Simulation summary

Crystal & System & Theory & Remark & ΔG_TS1 relative to the sum of the isolated reactants (Hf–O bond making, T = 25 °C) [kJ mol⁻¹] \\
\hline
aqueous cleavage of the Hf-O bond of Hf(OH)3-OAl(OH)2(H2O) (a cluster model of doped or mixed HfO2) by H3PO4 & explicit solvation by 3 further H2O, 1 mol dm⁻³ etchant, mechanism in which the metal first coordinates the new ligand & ωB97M-V/C-PCM//B3LYP-D4 & this method missed its lab check; no saddle was found, so a constrained structure stands in for it; in ωB97M-V/SMD it lies below a neighboring minimum, so is no barrier from that side; includes the metal's uptake of water; the metal may hold too few waters; forms with a further bridge, which can be much lower, were left out & -33.0 \\